Nb$_{3}$GaC (Cmcm, orthorhombic); DFT-r2SCAN; reflectance at 589 nm: 53.35 %; RI at 589 nm: 3.525; RI at 193 nm: 2.070; Im(ñ) at 193 nm: 2.248
CaLaAgTe$_{3}$(010) surface (P2$_{1}$/m, monoclinic), 8.7 Å thick layer; SevenNet-l3i5+D3(BJ) (machine-learned potential); surface formation energy: 0.9 J/m²
Ti3Ni2Si3 (Cmcm), neutral Ti vacancy (15-fold site), 48-atom cell, from the pure elements; SevenNet-0 (machine-learned potential); E$_{f}$: 2.6 eV
orthorhombic CaTiO3 (Pnma), (001) surface, 10.7 Å film; DFT-PBEsol; surface formation energy: 1.0 J/m²
VCr$_{5}$ (Cmmm, orthorhombic); r2SCAN+rVV10; D(E) averaged from about 0.2 eV below to about 0.2 eV above E$_{F}$: 0.531 states/eV per atom
CaLa$_{3}$Se$_{4}$ (Cmmm, orthorhombic); r2SCAN+D3(BJ); D(E) averaged from about 0.4 eV below to about 0.4 eV above E$_{F}$: 0.511 states/eV per atom
Cu2PdGeSe4 (I-42m), P substituting for Se, 1 in 16; DFT-r2SCAN; substitution energy E$_{sub}$: 0.4 eV
TiMn$_{2}$O$_{6}$ (P$\bar{3}$1m, trigonal); DFT (LDA) (remark: not the ground state); total magnetic moment per atom: 0.7 Bohr magnetons per atom
InGa$_{2}$Al$_{2}$Sb$_{5}$(010) surface (Cm, monoclinic), 6.6 Å thick layer; DFT-HSE06; ionisation energy: 5.1 eV
ThCl4 (I41/a), (101) surface, 11.5 Å film; OFR2; ionisation energy: 8.1 eV
Ag3Al (C2/c), (001) surface, 11.7 Å film; DFT-HSE06; vacuum work function: 4.6 eV
PtAl$_{4}$Si (R$\bar{3}$m, rhombohedral), neutral point defect $\mathrm{Si_{i}}$, 24 atoms per supercell; DFT-r2SCAN (remark: doubtful); D(E) averaged from about 0.4 eV below to about 0.4 eV above E$_{F}$: 0.240 states/eV per atom
AgInSe$_{2}$O$_{8}$ (C2/m, monoclinic); DFT-r2SCAN; electron effective mass m*: 0.41 m_0
beta-tellurium(I) iodide, point defect $\mathrm{Bi_{Te}}$ (5-fold site), 1 out of 12; TM; calculated maximum bandgap in the neighbourhood of the Fermi energy: 0.242 eV; calculated HOMO-LUMO energy gap ΔE$_{HL}$: 0.242 eV; vs experimental value: undoped TeI (β, C2/m): band gap = 0.78 eV (single crystal, thermal gap from conductivity, electrical conductivity vs temperature)
ScMnF$_{5}$ (C2/c, monoclinic), point defect $\mathrm{Sb_{Mn}}$, 1 out of 4; DFT-HSE06; lattice parameter a: 9.020 Å; cell length b: 6.726 Å; c: 7.947 Å; ⟨d$_{NN}$⟩ (dopant site, 4-fold coordination): 2.238 Å; ΔV/V (per-atom volumes): 7.010 %
CaTl3 (Pm-3m), (111) surface, 11.0 Å film; DFT-HSE06; vacuum work function: 3.6 eV
Mg$_{2}$Zn$_{3}$Ga$_{4}$(110) surface (Fmmm, orthorhombic), 8.8 Å thick layer; HISS (remark: doubtful: the cells may differ in a second way, such as a distortion that only some of them made, so their differences needn't come from the stated change); vacuum work function: 4.0 eV
LiSnAs(10$\bar{1}$1) surface (R$\bar{3}$m, rhombohedral), 10.8 Å thick layer; DFT-HSE06; ionisation energy: 4.0 eV
Ta4Rh5 (I4/mmm), (100) surface, 4.2 Å film; r2SCAN+SOC; D(E) averaged from about 0.2 eV below to about 0.2 eV above E$_{F}$: 0.726 states/eV per atom
lutetium disilicate (Lu$_{2}$Si$_{2}$O$_{7}$) (C2/m, monoclinic), point defect $\mathrm{La_{Lu}}$, 1 out of 6; MACE-MPA-0 (machine-learned potential); substitution energy E$_{sub}$: 0.5 eV
Zr$_{3}$NbN$_{3}$ (Cmcm, orthorhombic); WC; D(E) averaged from about 0.4 eV below to about 0.4 eV above E$_{F}$: 0.471 states/eV per atom
RhAsS (P2$_{1}$3, cubic); MACE-MPA-0 (machine-learned potential); volume: 17 Å³ per atom
AgAuCuSn, (010) slab, ca. 9 Å thick, in the ordered crystal's own setting; DFT-r2SCAN; vacuum work function: 4.5 eV
SrInSn$_{4}$(010) surface (Immm, orthorhombic), 10.5 Å thick layer; DFT-HSE06; calculated electronic band gap: 0.0 eV
ordered Mg$_{0.125}$Zn$_{0.875}$O (I$\bar{4}$m2, tetragonal), point defect $\mathrm{Al_{Zn}}$ (site 2 of 2), 1 out of 14; DFT-PBEsol; reflectance at 589 nm: 6.233 %; RI at 589 nm: 1.665; Im(ñ) at 589 nm: 0.027; RI at 193 nm: 2.020; Im(ñ) at 193 nm: 0.566
Ba$_{5}$Bi$_{3}$ (P6$_{3}$/mcm, hexagonal), point defect $\mathrm{Pb_{Bi}}$, 1 out of 12; DFT-HSE06; D(E) averaged from about 0.4 eV below to about 0.4 eV above E$_{F}$: 0.298 states/eV per atom
Ba$_{2}$LaTaO$_{6}$ (C2/m, monoclinic); DFT-HSE06; calculated maximum bandgap in the neighbourhood of the Fermi energy: 5.110 eV; calculated HOMO-LUMO energy gap ΔE$_{HL}$: 5.110 eV
TaNiCuZn (F$\bar{4}$3m, cubic), point defect $\mathrm{Al_{Zn}}$, 1 out of 8; DFT-r2SCAN; lattice parameter a: 5.949 Å; ⟨d$_{NN}$⟩ (dopant site, 8-fold coordination): 2.558 Å; ΔV/V (per-atom volumes): 0.220 %
BaAgBiTe3 (P21/m); DFT-HSE06; volume: 35 Å³ per atom
H3OBr, neutral H vacancy in a sheet, 35-atom cell; DFT-HSE06; vertical distance between the top and bottom atoms: 1.526 Å; mean outward relaxation of the nearest neighbours around the defect: -0.530 Å; max. displacement of host atoms: 0.606 Å
ordered Cd$_{0.5}$Zn$_{0.5}$S(010) surface (Pmc2$_{1}$, orthorhombic), 20.6 Å thick layer; DFT-r2SCAN; EA: 4.0 eV
Ir13AuRh2 (C2), far pair; PET-MAD-S 1.6 (machine-learned potential); E(pair) − E(isolated defects): -0.010 eV